Simulation summary

Q: What does DD-PBE0 give for two H sitting in one O vacancy of amorphous In-Ga-Zn oxide having In:Ga:Zn = 3:2:1 (mean over sites, Fermi level at the conduction band minimum, against ½O2 and ½H2) (remark: a learned potential made the glass; not checked against measurements)?
A: The formation energy (charge +2) is 3.17 eV and the formation energy (charge 0) is 3.92 eV.

Q: What does HSE06 (relaxed in HSE06) + transition-state theory with r²SCAN prefactors give for an O vacancy occupied by a single H atom in amorphous In-Ga-Zn-O (In:Ga:Zn = 1:1:2) (mean over sites) (remark: a learned potential made the glass; not checked against measurements)?
A: The log10 of the lowest-barrier hop's rate per second (charge +1, from H on metal to a hydroxyl, at 100 °C) is -2.0, the log10 of the lowest-barrier hop's rate per second (charge +1, from H on metal to a hydroxyl, at 250 °C) is 2.3 and the log10 of the lowest-barrier hop's rate per second (charge +1, from H on metal to a hydroxyl, at 400 °C) is 4.8.

Task: estimate the DD-PBE0 result for amorphous indium zinc oxide (1:1 In:Zn) with one O replaced by N (at an O site originally bonded to In at 2.10 Å, In at 2.14 Å, In at 2.17 Å, In at 2.18 Å) (remark: a learned potential made the glass; not checked against measurements, and a related check on crystals missed; one site in one model).
Answer: reaction energy of filling the O vacancy (negative if favourable) (from ½N2, charge 0 when empty and -1 when filled, Fermi level at the conduction band minimum) 0.46 eV and reaction energy of filling the O vacancy (negative if favourable) (from ½N2, charge +2 when empty and -1 when filled, Fermi level at the conduction band minimum) 0.55 eV

Q: What does LC-ωPBE-D3(BJ)/SMD//B3LYP-D4 give for the aqueous cleavage of the Ge-O bond of Ge(OH)3-OSi(OH)3 (a cluster model of SiGe's oxide) by H2O2 (keeping its O-O bond) (3 further explicit waters, etchant at 1 mol/L, associative path) (remark: this method missed its lab check)?
A: The Gibbs energy of the reactant complex relative to the separated reactants (25 °C) is 15.4 kJ/mol, the Gibbs energy of the first transition state relative to the separated reactants (Ge-O forms and H transfer, 25 °C) is 54.2 kJ/mol, the Gibbs energy of the first intermediate relative to the separated reactants (adduct, 25 °C) is 53.2 kJ/mol, the Gibbs energy of the second transition state relative to the separated reactants (H transfer, 25 °C) is 53.4 kJ/mol, the Gibbs energy of the second intermediate relative to the separated reactants (adduct, 25 °C) is 51.0 kJ/mol and the Gibbs energy of the third transition state relative to the separated reactants (Ge-O breaks, 25 °C) is 59.4 kJ/mol.

Q: What does DFT-r2SCAN give for a free-standing 1.04 nm thick (100) film of RhAl (space group Pm-3m) (7 atomic layers, both faces Al-terminated, 300 K, current along [010]) (remark: not checked against measurements; the relaxation wasn't fully converged; magnetic here, unlike the bulk, perhaps spuriously; functionals differ widely on its moments)?
A: The ballistic conductance per width is 10.1 G₀/nm, the ballistic conductance per cross-sectional area is 0.748 ×10¹⁵ S/m², the ratio to the bulk's ballistic conductance per area is 1.59, the ratio to the bulk's conductivity (at the same constant relaxation time) is 1.20 and the share of the ballistic conductance in the majority spin channel is 76 %.

Q: What does r²SCAN+rVV10 give for H2 on amorphous InGaZnO4 with 6.9 OH/nm² (coverage 0.86 per nm², intact) (remark: not checked against measurements; one small patch, and a learned potential made the glass; the surface is metastable, as it has a lower form)?
A: The adsorption energy (negative if bound) is -0.14 eV.

Task: estimate the DFT-HSE06 result for V_O in an amorphous-HfO2 stack between TiN(001) electrodes (4.3 Å from the electrode's outer plane at interface 2, in the amorphous HfO2, at a site bonded to 3 Hf, 8.6×10¹³ per cm²) (remark: one site in one model; not checked against measurements).
Answer: formation energy at the electrode's Fermi level (against O2 molecules) 6.39 eV, scavenging energy to move this site's O into the electrode (negative if favourable) (between the electrode's inner atoms) 8.05 eV, scavenging energy to move this site's O into the electrode (negative if favourable) (in a vacancy of N that the electrode already has) 2.36 eV and energy to move this site's O to the nearer interface (negative if favourable) 1.91 eV

Q: What does r²SCAN+rVV10 give for one Sn atom on free-standing monolayer 1H-WSe2 with a vacancy of one W and all its six Se neighbours (where it lands)?
A: The Bader charge of Sn is -0.12 e, the Hirshfeld moment of Sn is 0.03 μB, the net spin moment is 2 μB and the shortest Sn-W distance is 3.06 Å.

Task: estimate the rev-vdW-DF2 result for the surface reaction SiCH3* + H* → CH4* + Si* on the Si-terminated Mo3Si(110) surface.
Answer: C-Si distance in the transition state (breaking bond) 2.23 Å, C-H distance in the transition state (forming bond) 1.48 Å, magnitude of the transition state's imaginary frequency (rigid slab) 1272 cm-1, net Bader charge on the adsorbate in the transition state -0.10 e and zero-point correction to the forward barrier -0.09 eV

Q: What does DFT-r2SCAN give for the interstitially O-doped (131) twin boundary of C54-TiSi2 (1.37 solute atoms per nm², with a the shortest axis and c the longest)?
A: The shortest O-Si distance is 1.77 Å, the shortest O-Ti distance is 2.06 Å, the Bader charge of the O solute is -1.69 e and the expansion normal to the boundary, relative to the clean one is 0.09 Å.

Q: What does DFT-PBEsol give for an isolated Cu adatom at the B-type step (triangular microfacet) on Rh(111) (remark: the same calculation in r2SCAN+rVV10 missed its lab check on metal adatoms)?
A: The adsorption energy at the step's foot, from the free atom (negative if bound) is -4.121 eV.

Task: estimate the PBE0-D3(BJ) on r²SCAN+rVV10 geometries result for the reaction Si-OH + HF → Si-F + H2O of one molecule with one Si-OH bond in a-SiO2 (1 OH per 6 Si, Si36O75H6 supercell) (at one 1.61 Å bond picked as typical, with the attacked Si bonded to 4 O, and the leaving O to 1 H and 1 Si at an angle of 124° to the bond) (remark: barely checked against measurements; the glass is a bond-switching model; probably about 0.2 eV too low, to judge by coupled cluster on molecules; the highest of 2 saddles).
Answer: transition-state energy (relative to the free gas and the empty glass) 0.72 eV and activation barrier (from the molecule's lowest state beside the bond) 1.28 eV